With PET-OMAD-S (machine-learned potential), we obtain for TaNb3P4 in C2 a heat of formation of -1.08 eV/atom.

Calculations on Sn4Si4Te9S3 in P1 (on the lattice of Sn4Ge4Te9S3) with DFT-HSE06 yield a theoretical electronic band gap of 1.35 eV.

With DFT-r2SCAN, we obtain for GeSi5N8 in I-4 (+2% biaxial strain in the (110) plane, other dimensions held) an electron band mass of 0.64 m_0.

Calculations on Au2PdIn3Sn6 in Cm ((100) in-plane biaxial strain of +1.5%) with DFT-PBE yield a theoretical electronic band gap of 0.00 eV.